Computed values

GeSe, 2D form, -1.5% biaxial strain in its plane
functional: PBE
frequency of the lowest Γ-point optical mode (negative values denote imaginary frequencies): 72.05 1/cm

Cs2SnI6 (space group Fm-3m), -2.25% uniaxial strain along [111], other dimensions held
functional: HSE06@PBE
theoretical bandgap energy: 0.88 eV

AgSe (space group Pnma)
functional: PBE
electron band mass: 0.44 m₀

HfTiS4 (space group P-4m2)
functional: PBE
theoretical bandgap energy: 0.27 eV

BaSrNb2O6 (space group P4/mmm), at 5 GPa
functional: PBEsol
atomic volume: 12.9 Å³/atom

BiAsTe2 (space group P3m1)
functional: PBE+D3(BJ)
remark: doubtful
G_Hill: 30.12 GPa
Young's modulus (Voigt–Reuss–Hill average): 74.51 GPa
elastic stiffness constant C11: 91.42 GPa
elastic stiffness constant C12: 22.36 GPa
elastic stiffness constant C13: 33.73 GPa
elastic stiffness constant C33: 64.66 GPa

AlSb (space group Pmmn)
functional: LDA
DOS within ~0.4 eV of EF: 0.465 states/eV per atom

W2Mo (space group Fmmm), -3% uniaxial strain along [100]
functional: PBE
atomic volume: 15.8 Å³/atom

Ba2SrSn3O9 (space group P4/mmm), on the lattice of Ba2SrTi3O9
functional: r2SCAN
theoretical bandgap energy: 3.21 eV

ordered MoS1.5Se0.5 (space group P3m1)
functional: PBE+D3(BJ)
formation energy from the elements: -0.93 eV per atom

Al3InN4 (space group P63mc), +1% biaxial strain in the (0001) plane
functional: PBEsol
lattice constant a: 6.482 Å
c lattice constant: 5.160 Å
ρ_calc: 4.454 g cm⁻³
average nearest-neighbor distance: 1.937 Å
shortest center-to-vertex distance in the In coordination polyhedron: 2.126 Å
first-shell In bond distance (max.): 2.182 Å

NaKNiF4 (space group I4mm), +1.2% biaxial strain in the (001) plane
functional: MACE-MPA-0 (machine-learned potential)
atomic volume: 15.0 Å³/atom